Simulation summary

CdBe2S2Se (Imm2), +1.6% uniaxial strain along [100], other dimensions held by DD-r²SCANH → calculated E_g 3.38 eV
Y2Ni8SnGe (yttrium nickel tin germanide) (Immm) by BLYP → calculated E_g 0.00 eV
Sb6S2Se2Te5 (C2/m) by HSE06+D3(BJ) → calculated E_g 0.55 eV
ZrPtGe (zirconium platinum germanide) (P6_3mc) by HSE06 → calculated E_g 0.00 eV
LiYS2 (lithium yttrium sulfide) (I4_1/amd) by HSE06 → calculated E_g 2.94 eV
Ga4PAs2Sb (Amm2) by rev-vdW-DF2 → calculated E_g 0.00 eV
Ca2AuSb (Fm-3m), on the lattice of Ca2AuBi by B3LYP → calculated E_g 0.91 eV
MgHgTe2 (Pmn21) by DD-PBE0 → calculated E_g 1.25 eV
ZrSiC2 (P3m1), -2.4% biaxial strain in the (0001) plane by HSE06 → calculated E_g 1.00 eV
TaNb2As5 (tantalum niobium arsenide) (Cmc2_1) by TASK → calculated E_g 0.00 eV
Cr3Ge (chromium germanide) (Pm-3n), -3% biaxial strain in the (111) plane by HSE06 → calculated E_g 0.00 eV [expt.: unstrained Cr3Ge (A15, Pm-3n): band gap 0 eV (a metal, no gap)]
MgPtPd2 (P4/mmm), -2% biaxial strain in the (001) plane by vdW-DF-cx → calculated E_g 0.00 eV
InCdBiBr4Cl2 (C2) by PBEsol → calculated E_g 2.35 eV
Pt4SiP (R-3m), on the lattice of Rh4SiP by HSE06 → calculated E_g 0.00 eV
ScAgSe2 (scandium silver selenide) (P-3m1), at 1 GPa by PBE0 → calculated E_g 1.92 eV
Sn2CdS2Se (P3m1), on the lattice of Pb2CdS2Se by rev-vdW-DF2 → calculated E_g 0.37 eV